First-principles data

rev-vdW-DF2 run on RhCl(CO)2* → Rh(CO)2* + Cl* on Rh(111) precovered with 6.0 NH/nm², surface cell area 1.01 nm² (remark: this method missed its lab check on clean surfaces' barriers; the layer rearranges into a higher form than its reference, and a lower one may exist; the barrier may be too high, as the path starts above the reactants' lowest state; the saddle has no imaginary mode on a rigid slab) finished: activation barrier from the adsorbed reactant = 0.68 eV
RPBE//rev-vdW-DF2 run on CH3CHNCH3* → CH3CNCH3* + H* on Ru(10-11) finished: activation barrier from the adsorbed reactant = 0.02 eV, energy of the transition state relative to the gas-phase reactant = -0.79 eV
r2SCAN+rVV10//rev-vdW-DF2 run on reaction SiCH3* → CH3* + Si* on Si-terminated C54-TiSi2(111) (remark: the same calculation in rev-vdW-DF2 missed its lab check; the surface itself rearranges) finished: activation barrier from the adsorbed reactant = 1.39 eV
RPBE//rev-vdW-DF2 run on elementary step BH2OC(CH3)(CHC(CH3)(O))(ads) → acac(ads) + BH2(ads) on the Mo(321) surface, acac: acetylacetonate finished: activation barrier from the adsorbed reactant = 0.50 eV, energy of the transition state relative to the gas-phase reactant = -1.34 eV
rev-vdW-DF2 run on CH2OH(a) → CH2(a) + OH(a), CoSi(100), Co/Si termination (remark: this method missed its lab check) finished: activation barrier from the adsorbed reactant = 0.15 eV
optB88-vdW//rev-vdW-DF2 run on loss of one Cl atom from adsorbed SiBr2Cl to the surface, forming SiBr2* and Cl*, on Si-terminated MoSi2(112) in the tetragonal phase (remark: the same calculation in rev-vdW-DF2 missed its lab check; the saddle has no imaginary mode on a rigid slab) finished: activation barrier from the adsorbed reactant = 0.32 eV
rev-vdW-DF2 run on CH3CC(ads) → CH2CC(ads) + H(ads) on Si-terminated NiSi2(111) (remark: this method missed its lab check) finished: activation barrier from the adsorbed reactant = 1.23 eV
r2SCAN+rVV10//rev-vdW-DF2 run on HCOOH* → HCOO* + H* on Ir(111) (remark: the same calculation in rev-vdW-DF2 missed its lab check) finished: activation barrier from the adsorbed reactant = 0.41 eV, energy of the transition state relative to the gas-phase reactant = -0.55 eV
r2SCAN+rVV10//rev-vdW-DF2 run on MoO2(NH2)Cl* → MoO2Cl* + NH2* on the Mo/N-terminated β-Mo2N(001) surface (remark: the same calculation in rev-vdW-DF2 missed its lab check) finished: activation barrier from the adsorbed reactant = 0.95 eV
optB88-vdW//rev-vdW-DF2 run on CH2CO dissociation into CH2 and CO on the Ni-terminated (100) surface of δ-Ni2Si (lattice axes b < a < c) (remark: the same calculation in rev-vdW-DF2 missed its lab check) finished: activation barrier from the adsorbed reactant = 0.15 eV, energy of the transition state relative to the gas-phase reactant = -1.19 eV